Simulation summary

formula & symmetry & theory & phonon-limited resistivity at 300 K [μΩ cm] \\
\hline
BaPd$_5$ & #191 & r²SCAN & 28.0 \\